Calculated properties

r²SCAN+rVV10 predicts that CsNaPbF6 (P312) has a ΔH_f of -2.61 eV per atom.

DFT-r2SCAN predicts that Ag2AlO(BO3) (P21/c) has a ΔH_f of -1.85 eV per atom.

DFT-r2SCAN predicts that IrOF4 (P-1) has a magnetic moment of 0.00 μB/atom.

r²SCAN+rVV10 predicts that Y3S5 (P21) has a magnetic moment of 0.00 μB/atom.

DFT-r2SCAN predicts that AgMgF4 (Cc) has an average volume per atom of 12.6 Å3/atom.

DFT-r2SCAN predicts that LaMg2GaO5 (C2/m) has a ΔH_f of -2.90 eV per atom.

DFT-r2SCAN predicts that Mn4Co8Ge3P (I4/mmm) has a ΔH_f of -0.30 eV per atom.

r²SCAN0 gives BeBPO4F2 (Fdd2) a ΔH_f of -2.83 eV per atom.

r²SCAN+rVV10 predicts that HfZnP (P3) has an average volume per atom of 17.1 Å3/atom.

r²SCAN+rVV10 predicts that NiVTeS3 (P-1) has an average volume per atom of 18.5 Å3/atom.

r²SCAN+rVV10 gives BiCu3O4 (Pbcm) a magnetic moment of 0.00 μB/atom.

DFT-r2SCAN gives silver(II) fluoride (Pna21) a highest magnetic moment on any atom of 0.48 μ_B, a magnetic polarization J of 0.00 T and a magnetic energy difference ΔE = E_other − E_FM (lowest-energy other order) of -53 meV per magnetic atom. In experiments on AgF2 (orthorhombic, Pbca), the ordered moment is 0.66 μB (for Ag, 4.2 K).